First-principles data

Cu8O8(NO3) (space group Fmm2) | r²SCAN | volume: 10.5 Å3/atom
FeNiSn4 (space group No. 124) | r²SCAN | volume: 19.0 Å3/atom
Rb2NpO4 (space group No. 139) | r²SCAN+U | volume: 18.6 Å3/atom
La3Cu4Ga4 (space group No. 71) | r²SCAN | volume: 20.6 Å3/atom
BaPd2Zn9 (space group No. 141) | r²SCAN | volume: 16.8 Å3/atom
KPbCuCl6 (space group No. 5) | r²SCAN+rVV10 | volume: 28.4 Å3/atom
Ba2Pd6GaB (space group R-3m) | r²SCAN | volume: 19.5 Å3/atom
Sr6Au2N3Cl (space group P-3m1) | r²SCAN | volume: 23.8 Å3/atom
TiW7 (space group No. 166) | r²SCAN | volume: 15.8 Å3/atom
RbPu3F10 (space group Fm-3m) | r²SCAN | volume: 15.9 Å3/atom
Bi2ZnFeO6 (space group P4mm) | r²SCAN+U | volume: 12.9 Å3/atom
Hg2Ga2I7 (space group No. 1) | r²SCAN+rVV10 | volume: 38.9 Å3/atom